A neutral O interstitial in La2Pd4InGe3 (space group P-4m2) (30-atom cell) was studied in HSE, where its average DOS within approximately ±0.4 eV of the Fermi level equals 0.392 states/eV per atom. Within PET-OMat-S (machine-learned potential), tetragonal Ru$_3$WSiGe (space group I4/mmm, #139) is found to have an aggregate shear-wave velocity V$_S$ of 3.004 km s⁻¹ and a Debye temperature (elastic) of 417.1 K. Within SevenNet-0 (machine-learned potential), a neutral V-on-Au antisite (site 2 of 5) in VPd3Au12 (space group P4/mmm) (32-atom cell, from the pure elements) is found to have an energy of formation of 0.02 eV. Within MACE-MPA-0+D3(BJ) (machine-learned potential), rhombohedral ordered TiPtGe$_{0.6}$Si$_{0.4}$ (space group R3m, #160) is found to have a heat of formation of -0.88 eV/atom.